Simulation summary

[HSE06 ΔSCF on r²SCAN+rVV10 geometries] Cl–Si(100)(2×1) with one Si–Cl bond per dimer atom, surface Si atom (bonded to Cl and 2 Si, and to O of the adsorbate; 1.9 Å below the adsorbate-free surface's top heavy atom) beside reacted SO2 (inserted into a surface Si-Si bond), adsorbate coverage of 0.85 per nm² (remark: its lab check passed, but had no case like this; other products may be lower): binding energy E_b of the silicon 2p3/2 level with respect to the vacuum level of the surface without adsorbates (calibrated to one measured line) = 106.70 eV, Si 2p3/2 relative binding energy (substrate line set to zero) = 1.63 eV
[r²SCAN+rVV10//rev-vdW-DF2] splitting of Al(CH3)2Cl2* into Al(CH3)Cl2* and CH3* on the Al3Ta(110) surface with aluminum as the outermost layer (remark: this method puts whole depositions too far uphill): reaction energy E_rxn, non-interacting separate adsorbates = -0.49 eV
[r²SCAN (VASP)] cubic indium monophosphide in F-43m, Te on P's site at the intrinsic stacking fault on (111), charge q = +1, vs. the same site in the bulk on the polar fault's lower-energy side (remark: not checked against measurements; uncertain by about 0.005 eV from the potential step across the fault): relative defect energy ΔE at a hexagonal (h) site 0.4 Å from the fault mid-plane towards the anion-polar face = 0.005 eV, relative energy of the site with local hexagonal stacking 3.0 Å from the fault midplane on the cation-face side = -0.009 eV, site energy at 3.9 Å from the fault center toward the anion face (cubic stacking) = 0.027 eV, site energy at 10.7 Å from the fault center toward the anion face (cubic stacking) = 0.032 eV
[HISS] interstitial O2 in amorphous In-Zn-O (In:Zn = 1:5), E_F = E_CBM, with respect to O2(g) (remark: a learned potential made the glass; not checked against measurements, and a related check on crystals missed; without dispersion): SD of E_f over sites next to voids (q = -1) = 0.73 eV, SD of E_f over sites next to voids (q = -2) = 0.75 eV
[HSE] alpha-aluminum(III) oxide in R-3c, ruthenium at an interstitial site, spin state with total moment 1 μB for defect charge +3 and 0 μB for defect charge +2, metastable form of the defect at charge +2 (remark: such values missed their lab check): full width at half maximum of the emission band at 0 K for electron capture at charge +3 = 0.73 eV, emission linewidth at 0 K for hole capture by the +2 charge state = 0.72 eV
[ωB97X-D3(BJ)] gaseous Ge(NH2)4, name: tetraaminogermane: central atom–ligand distance d(Ge–N) = 1.830 Å, smallest angle between two Ge–N bonds at the same Ge atom = 103 deg, maximum N-Ge-N angle = 123 deg
[spin-polarized r²SCAN+rVV10 on geometries relaxed without spin] tetragonal-phase (P4mm) PbTiO3(001) with SrO-terminated SrRuO3(001) top and bottom contacts shorted together, 13 cation planes thick, ending in TiO2, cubic perovskite SrRuO3 strained to fit the film, abrupt single-domain model, polarity named as it started (remark: the same calculation in HSE06 missed its lab check; the film lost most of its polarization as it relaxed; sensitive to spin): electron barrier height for polarization directed away from the interface = 0.86 eV, n-type Schottky barrier with polarisation pointing towards the interface = 0.40 eV, E_F − E_V at the interface that the polarisation points away from = 1.00 eV, p-type Schottky barrier with polarisation pointing towards the interface = 1.46 eV
[rev-vdW-DF2] BHBr2 on Mo(111): adsorption zero-point energy difference, adsorbed minus free state = -0.02 eV, adsorbate net charge from Bader charge analysis = -0.90 e, Δφ on adsorption at 1.2 nm² per adsorbate = 0.13 eV, highest unscaled harmonic adsorbate frequency ω_max = 2050 1/cm
[r²SCAN] a-InGaZnO4, Zn atom (bonded to 4 O; 3.60 Å from the defect) at an O vacancy (charge 0; the missing O was bonded to 1 In and 2 Ga; nearest metals Ga at 1.6 Å, Ga at 1.8 Å, In at 2.3 Å, Zn at 2.9 Å and Zn at 3.0 Å) (remark: such values missed their lab check; a learned potential made the glass): C_Q(⁶⁷Zn) = 22.1 MHz, EFG asymmetry parameter η = 0.67
[r²SCAN] a-InGaZnO (In:Ga:Zn = 2:2:1), Ga atom (bonded to 4 O; to 5 O without the defect; 3.77 Å from the defect) at interstitial H (charge +1; as a hydroxyl; nearest metals In at 2.4 Å, In at 2.6 Å, Ga at 2.7 Å, In at 3.1 Å and In at 3.3 Å) (remark: not checked against measurements; a learned potential made the glass; includes a lasting rearrangement of the glass; without the cell's charged background, about 0.2 eV higher per unit of positive charge; with the core hole its sign may differ): initial-state ΔBE(Ga 1s) vs. the Ga mean in the defect-free film = 0.06 eV, Ga 1s binding energy shift in the initial-state approximation, relative to the same atom without the defect = -0.08 eV
[HSE] α-quartz silicon(IV) oxide in P3_221, substitutional gold on the silicon site, total magnetic moment 2 μB for q = +1 and 1 μB for q = 0 (remark: such values missed their lab check): full width at half maximum of the emission band at 0 K for electron capture at charge +1 = 0.51 eV
[r²SCAN+rVV10] HfO2 with the monoclinic P21/c structure, B acceptors on 12.5% of the cation sublattice, O-site vacancies (3.12%) providing charge compensation, no applied stress, one SQS realization with cell contents Hf28B4O62: average transverse effective charge Z*_T of B = 2.57 e, average transverse effective charge Z*_T of Hf = 5.04 e, average transverse effective charge Z*_T of O = -2.44 e
[ωB97M-V/C-PCM//B3LYP-D4] the aqueous cleavage of the Si-N bond of Si(NHSiH3)(OH)2-NHSiH3 (a cluster model of silicon nitride) by acid hydrolysis with H3O⁺, 3 further explicit waters, etchant at 1 mol/L, associative path (remark: this method missed its lab check): reactant-complex free energy at 25 °C, referenced to the free reactants = 15.9 kJ/mol, G_rel of the 1st TS (forming Si–O bond, 25 °C, zero at separated reactants) = 31.6 kJ/mol, free energy of intermediate 1 (adduct) at 25 °C with respect to the separated reactants = 27.9 kJ/mol, Gibbs free energy of the second intermediate (adduct) relative to the separated reactants at 25 °C = 47.9 kJ/mol, Gibbs energy of the third reaction intermediate (adduct) minus the summed Gibbs energies of the individual reactants at 25 °C = -13.3 kJ/mol, ΔG(separated reactants → product complex) at 25 °C = -32.9 kJ/mol
[rev-vdW-DF2//r²SCAN+rVV10] OH-terminated amorphous HfO2 (6.7 OH nm⁻²), reaction [C4H10N]* + Hf(NMe2)4 → NMe2* + [C4H10N]Hf(NMe2)3 (Hf(NMe2)4 = tetrakis(dimethylamido)hafnium) at a full inhibitor layer of butylamine (bound by BuNH2 + OH* → C4H10N* + H2O; 4.2 per nm²), less one molecule per cell,, A = 1.19 nm² per cell (remark: not checked against measurements; one patch of a glass that a learned potential made): reaction energy from the separated reactants to the separated products = 0.38 eV
[ωB97M-V/SMD//B3LYP-D4 with no outer waters] monocation [BaF(H2O)7]⁺ in water solution, distorted dodecahedral, singlet: ε_HOMO = -11.262 eV, E_LUMO (possibly a diffuse state) = 0.263 eV, continuum solvation energy = -361.5 kJ/mol, magnitude of the dipole moment with the center of mass as origin = 12.58 D
[r²SCAN] amorphous oxide of Ga and Zn in the atomic ratio 2:1, Ga atom (bonded to 4 O; 3.78 Å from the defect) (the lower in coupling of 2 such) at an O vacancy (charge 0; the missing O was bonded to 3 Ga; nearest metals Ga at 1.4 Å, Ga at 1.6 Å, Ga at 2.3 Å, Zn at 3.2 Å and Ga at 3.3 Å) (remark: such values missed their lab check; a learned potential made the glass): ⁷¹Ga NMR quadrupolar coupling parameter C_Q = 19.2 MHz, EFG asymmetry parameter η = 0.43
[optB86b-vdW on r²SCAN geometries] ZrB2 in P6/mmm, W migration by the interstitial mechanism (remark: not checked against measurements; a lower path may be missing): migration energy in the (001) plane = 2.24 eV, upper bound on the migration barrier for three-dimensional diffusion = 2.33 eV, direct interstitial hopping barrier (no intermediate substitutional configuration) = 1.92 eV
[r²SCAN + T-matrix and Boltzmann transport] 4H-carborundum, substitutional manganese on the silicon site, 1×10²⁰ defects per cm³ on Si k sites of the 4H polytype, -2 charge state, 5 unpaired electrons each, excluding scattering by free carriers, orientationally averaged (remark: this method missed its lab check on dopants that give free carriers; the defect's scattering is probably a little low; leaves out scattering by the defect's spin or reorientation): lattice thermal conductivity at 300 K with defect scattering from force-constant changes only = 271 W/m·K
[PBEsol ΔSCF on r²SCAN+rVV10 geometries] adsorbate-free β-Si3N4(0001), Cl atom (bonded to Hf) of intact adsorbed HfCl4, adsorbate coverage of 0.67 per nm² (remark: its lab check passed, but had no case like this; the surface is metastable, as it has a lower form; partly dissociated, with a bond stretched by over 18%): binding energy E_b of the chlorine 2p3/2 level with respect to the vacuum level of the surface without adsorbates (calibrated to one measured line) = 203.86 eV
[harmonic transition-state theory on RPBE//rev-vdW-DF2] dissociation of adsorbed SiH2OC(CH3)(CHC(CH3)(O)) into adsorbed acetylacetonate (acac) and adsorbed SiH2 on the Ni/Si-terminated (111) surface of NiSi, acac: acetylacetonate (remark: a lower path, on which other bonds change too, may exist): log10 of the forward rate coefficient in s⁻¹ at 200 °C = 6.3, log10 of the forward rate coefficient in s⁻¹ at 300 °C = 7.7, log10 of the forward rate coefficient in s⁻¹ at 400 °C = 8.7, log10 of the reverse reaction rate per site in s⁻¹ at unit coverages and 300 °C = 2.5
[LAK + defect scattering theory] orthorhombic zirconium disilicide in Cmcm, off-center F on Si's site, 4c Si position, closest atom Si at 2.60 Å (remark: not checked against measurements): orientationally averaged specific residual resistivity (dilute limit) = 39.5 μΩ cm per at.%
[ωB97X-D3(BJ)] gaseous GeMe3I⁺, doublet, cation of: iodotrimethylgermane: central atom–ligand distance d(Ge–C) = 1.923 Å, r(Ge-I) = 2.723 Å, smallest angle between two Ge–C bonds at the same Ge atom = 117 deg, maximum C-Ge-C angle = 118 deg, smallest ∠(C–Ge–I) = 96 deg, largest C–Ge–I bond angle = 101 deg
[HSE] N dangling bond (backed by two Si) near the interface of SiO2 on Si3N4 (model 2), 1.2 Å into the a-Si3N4 from interface 2 (remark: one site in one model; this method missed its lab check): effective electron correlation energy, U_eff, of the defect in charge state 0 = 1.45 eV
[RPBE//rev-vdW-DF2] the reaction CH3CH* → CH2CH* + H* on W(110) (remark: not checked against measurements): reaction energy E_rxn, non-interacting separate adsorbates = -0.73 eV
[PBEsol + transition-state theory with r²SCAN vibrations] Si vacancy on Ni-terminated δ-Ni2Si(100), without reconstruction, thermodynamically most stable termination (remark: the same calculation in r2SCAN missed its lab check on pure metals' adatoms; its lowest form is Ni vacancy plus Ni on Si's site; a lower path may exist): log10 of the defect diffusion coefficient along [010] in cm²/s at 300 °C = -14.6, log10 of the surface-layer thickness–diffusivity product for mass transport (δD, cm^3 s^-1), 100 °C, along [010], at exact stoichiometry = -49.4, log10 of the surface-layer thickness–diffusivity product for mass transport (δD, cm^3 s^-1), 300 °C, along [010], at exact stoichiometry = -35.8, log10 of the surface-layer thickness–diffusivity product for mass transport (δD, cm^3 s^-1), 400 °C, along [010], at exact stoichiometry = -32.1
[rev-vdW-DF2] elementary step cyclo[CCHCHCHCH]* → cyclo[CCCHCHCH]* + H* on the Al/Sc-terminated Al3Sc(111) surface (remark: not checked against measurements): reaction energy E_rxn, non-interacting separate adsorbates = -0.12 eV
[r²SCAN+rVV10//rev-vdW-DF2] the reaction SiH2Cl* → SiH2* + Cl* on Mo/Si-terminated tetragonal MoSi2(110) (remark: the same calculation in rev-vdW-DF2 missed its lab check): barrier height from the adsorbed reactant to the transition state = 0.07 eV
[r²SCAN+rVV10] clean Si(001)-2×1, strained by +3.0% in its plane, reaction N (adatom) + Si (top layer) → N (top layer) + Si (adatom) (an adatom's exchange into the top layer), 2.51 nm² cell (remark: a bare dimer is flat rather than buckled in some state; on this stretched face a flat dimer may be lower): zero-point vibrational contribution to the energy of reaction = -0.03 eV
[optB88-vdW//r²SCAN+rVV10] Ru (0001), bare, reaction Ru(EtCp)2 → C14H17Ru* + H* (by C-H scission; Ru(EtCp)2 = bis(ethylcyclopentadienyl)ruthenium) at a full inhibitor layer of methanethiol (bound by MeSH → CH3S* + ½ H2; 6.3 per nm²), A = 1.57 nm² per cell (remark: not checked against measurements; a spectator ligand has slipped on or left its metal; the inhibitors move aside, over an unknown barrier): saddle-point energy relative to the isolated reactants = 2.97 eV, activation energy E_a referenced to the adsorbed state = 3.65 eV, transition-state energy difference between the inhibited and uninhibited surfaces (inhibited − uninhibited, each at its best site) = 4.64 eV, reaction energy with the products still adsorbed, referenced to the separated reactants = 2.71 eV
[r²SCAN+rVV10] w-GaN with Ca at 12.5% of the metal sites and charge-balancing vacancies at 4.17% of the N sites, zero stress, single Ga42Ca6N46 SQS, lowest-energy unconstrained switching path found, 48 f.u. reversed (remark: not checked against measurements): polarization switching barrier = 74.7 meV per formula unit
[PBEsol ΔSCF on HSE06 geometries] HfO2 on InGa3Zn2O8 (both amorphous), In atom (bonded to 5 O at 2.06 to 2.22 Å; 2.2 Å from the defect's centre; 1.0 Å into the amorphous InGa3Zn2O8 from the interface) at an O vacancy (charge +2; 2.5 Å into the amorphous InGa3Zn2O8 from the interface) in a stack (remark: atoms' shifts narrowly missed their lab check; one small model of the interface; includes a wider rearrangement of the stack): In 3d binding energy shift with respect to the same atom without the defect = 0.74 eV, In 3d core-level shift in the initial-state approximation, with respect to the same atom in the absence of the defect = 0.80 eV, In 3d ΔBE, final-state part (with defect minus without, same atom) = -0.06 eV
[r²SCAN] cubic SiC (3C, F-43m) with 3.7% of the carbon atoms replaced by aluminum (1.8×10²¹ cm⁻³), periodically doped with neutral impurities, r2SCAN cell parameters from before doping, excluding SOC (remark: not checked against measurements; the valence band edge is ill-defined): theoretical mean energy of the second-lowest minority-spin impurity band in the gap (above the valence band edge) = 1.52 eV, theoretical bottom of the second-lowest minority-spin impurity band in the gap (above the valence band edge) = 1.20 eV, theoretical top of the second-lowest minority-spin impurity band in the gap (above the valence band edge) = 1.85 eV, filling of the second-lowest minority-spin impurity band in the gap = 54 %, share on Al of the second-lowest minority-spin impurity band in the gap = 20 %, contribution from atoms neighbouring the Al impurity to the second-lowest-lying minority-spin defect band in the gap = 31 %